ωB97X-D3(BJ) predicts that gaseous La(OMe)2⁺ (singlet, cation of: dimethoxolanthanum) has a net atomic charge of lanthanum in the Hirshfeld scheme of 1.43 e and a q_Hirshfeld per OCH₃ ligand of -0.21 e. ωB97X-D3(BJ) predicts that gaseous LaCp2⁻ (singlet, anion of: bis(cyclopentadienyl)lanthanum) (remark: a ground state's spin is unsure) has a net atomic charge of lanthanum in the Hirshfeld scheme of -0.07 e and a q_Hirshfeld per Cp ligand of -0.46 e. ωB97X-D3(BJ) predicts that gaseous LaCp3⁺ (doublet, cation of: tris(cyclopentadienyl)lanthanum) has a net atomic charge of lanthanum in the Hirshfeld scheme of 0.65 e, a least positive Hirshfeld charge on one cyclopentadienyl ligand of -0.01 e, a most positive Hirshfeld charge on one cyclopentadienyl ligand of 0.37 e, a La Hirshfeld spin population of 0.00, a lowest Hirshfeld spin population on one cyclopentadienyl ligand of 0.11 and a highest Hirshfeld spin population on one cyclopentadienyl ligand of 0.77. ωB97X-D3(BJ) predicts that gaseous La(OH)2⁻ (singlet, anion of: dihydroxolanthanum) has a net atomic charge of lanthanum in the Hirshfeld scheme of -0.24 e and a charge on each hydroxyl ligand (Hirshfeld) of -0.38 e. ωB97X-D3(BJ) predicts that gaseous LaHEt2⁻ (doublet, anion of: diethylhydridolanthanum) has a net atomic charge of lanthanum in the Hirshfeld scheme of 0.13 e, a Hirshfeld charge on the terminal H atom bonded to the central La of -0.32 e, a Hirshfeld charge q(Et) of each ethyl ligand of -0.39 e, a La Hirshfeld spin population of 0.85, a Hirshfeld spin on the terminal H bound directly to the central La of 0.01 and a Hirshfeld spin population on each ethyl ligand of 0.07. ωB97X-D3(BJ) predicts that gaseous La(OH)3 (name: trihydroxolanthanum) has a net atomic charge of lanthanum in the Hirshfeld scheme of 1.08 e and a charge on each hydroxyl ligand (Hirshfeld) of -0.36 e. ωB97X-D3(BJ) predicts that gaseous LaOCl (name: chlorooxolanthanum) has a net atomic charge of lanthanum in the Hirshfeld scheme of 1.00 e, a net atomic charge of oxygen in the Hirshfeld scheme of -0.61 e and a net atomic charge of chlorine in the Hirshfeld scheme of -0.39 e. ωB97X-D3(BJ) gives gaseous LaF3⁺ (doublet, cation of: lanthanum trifluoride) a net atomic charge of lanthanum in the Hirshfeld scheme of 1.53 e, a lowest F Hirshfeld atomic charge of -0.30 e, a most positive stockholder (Hirshfeld) charge of any F atom of -0.11 e, a La Hirshfeld spin population of -0.02, a lowest Hirshfeld spin population (Nα − Nβ) on one F atom of 0.00 and a maximum Hirshfeld Nα − Nβ on one F atom of 0.51. ωB97X-D3(BJ) gives gaseous LaCp⁻ (doublet, anion of: (cyclopentadienyl)lanthanum) a net atomic charge of lanthanum in the Hirshfeld scheme of -0.48 e, a net Hirshfeld charge on the C₅H₅ ligand of -0.52 e, a La Hirshfeld spin population of 0.81 and a Hirshfeld spin population on the Cp ligand of 0.19. ωB97X-D3(BJ) predicts that gaseous La(SiH3)3 (name: tris(silyl)lanthanum) has a net atomic charge of lanthanum in the Hirshfeld scheme of 0.79 e, a least positive Hirshfeld charge on one silyl ligand of -0.28 e and a most positive Hirshfeld charge on one silyl ligand of -0.22 e.